compound; case; functional; remark; transition-state energy relative to the adsorbed reactant [eV]
surface reaction CHOH_ads → HCO_ads + H_ads on RhAl(110), Al/Rh termination; -; r2SCAN+rVV10//rev-vdW-DF2; the same calculation in rev-vdW-DF2 missed its lab check; 0.38
reaction Si(CH3)2(N(C(CH3)(NCH3))(CH3))* → Me-amd* + Si(CH3)2* on Ir(111); Me-amd: N,N'-dimethylacetamidinate; optB88-vdW//rev-vdW-DF2; the same calculation in rev-vdW-DF2 missed its lab check; 0.32